Calculated properties

According to DFT (r2SCAN), orthorhombic ScAu₄Si₂ (Cmmm, orthorhombic) has a B0 of 127 GPa.
At the r2SCAN+rVV10 level, monoclinic C₁₂H₁₀Br₂ (C2/c, monoclinic) shows a B0 of 13 GPa.